First-principles data

We ran r2SCAN+U on the orthorhombic HfV₂O₆ (110) surface (Pbcn) (on: anion) and found that its adsorption energy of atomic hydrogen on a surface anion is -0.95 eV.

We ran DFT-HSE06 on Gd4SiTe3 (I4/mmm) and found that its calculated VBM–CBM gap is 0.00 eV.

We ran DFT-r2SCAN on orthorhombic LaCu (Pnma) and found that its density is 6.84 g/cc, its energy above the lowest-energy combination of other phases is -9 meV/atom, its crystal binding energy relative to isolated atoms is 4.08 eV atom⁻¹ and its DOS at EF is 0.60 per eV per atom.

When triclinic Lu₁₁Y₁₂ZrO₂₆(O₂)₁₁ (P1) is calculated with DFT-r2SCAN, the V/N is 12.5 Å³ per atom.

When BaMn2Ru4O11 (P63mc) is calculated with DFT-r2SCAN, the ΔHf is -1.64 eV atom⁻¹.

We ran RPBE on tetragonal WMnPt₆ (P4/mmm) (compare: mixture) and found that its RPBE equilibrium volume is 15.71 Å³ per atom, its ΔEf (RPBE) is -0.294 eV atom⁻¹ and its maximum local magnetic moment (RPBE) is 3.82 Bohr magnetons.

When the orthorhombic Sr₃Bi₂O (110) surface (Pbam) is calculated with DFT-r2SCAN, the work function is 3.66 eV.

When tetragonal LaCoB (P4/nmm) is calculated with r2SCAN+rVV10, the shear modulus is 44 GPa and the modulus of elasticity in tension is 108 GPa.

We ran DFT-r2SCAN on orthorhombic PdGa₆ (Cmcm) and found that its B0 is 76 GPa.

When monoclinic TaO₂ (P2₁/c) is calculated with DFT-r2SCAN, the ΔHf is -2.85 eV atom⁻¹.

We ran DFT-r2SCAN on tetragonal Sc₂BiO (P4/nmm) and found that its elongation of the equilibrium morphology is 1, its flatness of the Wulff construction is 1.464, its surface area fraction of the dominant form on the equilibrium crystal shape is 38 %, its Wulff-shape surface energy Σγ_hkl A_hkl/ΣA_hkl is 0.74 J/m2, its E_f of a 5 nm nanoparticle is -1.888 eV atom⁻¹ and its sphericity of the equilibrium crystal shape is 0.89.

We ran r2SCANh on tetragonal Ti₁₅TaO₃₂ (P4̄m2) and found that its calculated VBM–CBM gap is 0.00 eV.

When the monoclinic Fe₁₃Ge₂ (310) surface (C2/m) is calculated with DFT-r2SCAN, the E_surf is 2.32 J/m2.

When TlCuSe2 (I-42d) is calculated with RPBE (remark: relaxed again to a volume 9% larger than its try's), the RPBE-calculated oxygen adsorption energy ΔE_O* is 1.92 eV, the RPBE-calculated adsorption energy E_ads for OH is 0.82 eV and the RPBE-calculated ΔE_ads(O) − ΔE_ads(OH) is 1.11 eV.

When hexagonal InGaO3 (P63/mmc) is calculated with DFT-HSE06, the ΔHf is -1.79 eV atom⁻¹.

As measured, BiAsO4 (P21/c) has a density of 7.14 g/cm³ (monoclinic, 298 K). When rooseveltite (BiAsO₄) is calculated with DFT-r2SCAN, the density is 7.14 g/cc, the energy above the lowest-energy combination of other phases is -135 meV/atom and the crystal binding energy relative to isolated atoms is 4.14 eV atom⁻¹.